First-principles data

Calculations on gaseous Pd(OH)(dmap) (name: (1-dimethylamino-2-propoxo)(hydroxo)palladium) with ωB97M-V//ωB97X-D3(BJ) yield an O(2p) character of the hole left by vertical ionisation of 64 %, a Pd(4d) character of the hole left by vertical ionisation of 24 %, a H(1s) character of the hole left by vertical ionisation of 6 % and an RMS radius of the orbital vacated by vertical ionization of 1.6 Å.